DFT results

Task: estimate the r²SCAN result for PtRu5CoTa5 (space group #44).
Answer: calculated Eg 0.00 eV

Task: estimate the WC result for AlInV4C2 (space group #187) (P = 3 GPa).
Answer: calculated Eg 0.00 eV

Q: What does PBEsol give for AlCr3FeZnSe8 (space group #160) (remark: not the ground state)?
A: The calculated Eg is 0.00 eV.

Q: What does BEEF-vdW give for nickel germanide (space group #216)?
A: The calculated Eg is 0.00 eV.

Task: estimate the HSE06 result for Ni2Fe3 (space group #123) (+0.8% [100] uniaxial strain).
Answer: calculated Eg 0.00 eV

Q: What does HSE06+D3(BJ) give for Cu3Nb2S8 (space group P-3m1)?
A: The calculated Eg is 0.97 eV.

Task: estimate the PBEsol result for Zn2Au2Pb3P4 (space group #164) (+1.2% shear deformation between [11-20] and [0001]).
Answer: calculated Eg 0.00 eV

Task: estimate the HSE06 result for La5ZnPb3 (space group P63/mcm) (+1.6% biaxial strain in the (0001) plane, other dimensions held).
Answer: calculated Eg 0.00 eV

Q: What does HSE03 give for HgCdS2 (space group #123)?
A: The calculated Eg is 0.00 eV.

Q: What does optB88-vdW give for Zn7Pt (space group #225)?
A: The calculated Eg is 0.00 eV.

Q: What does LDA give for pyrochlore-type indium disilicate (+5.4% shear deformation between [001] and [110])?
A: The calculated Eg is 1.96 eV.

Q: What does PBEsol+D3 give for C2H4N4 (space group #9)?
A: The calculated Eg is 5.05 eV.

Q: What does DD-r²SCANH give for Nb2LiKO6 (space group #146)?
A: The calculated Eg is 6.91 eV.

Task: estimate the TM result for Al2MoTi3 (space group #123) (P = 8 GPa).
Answer: calculated Eg 0.00 eV

Q: What does HSE06 give for PdAuCu3 (space group C2/c)?
A: The calculated Eg is 0.00 eV.

Task: estimate the HSE06 result for Cu6Sn (space group R-3m) (on the lattice of Cu6Ge).
Answer: calculated Eg 0.00 eV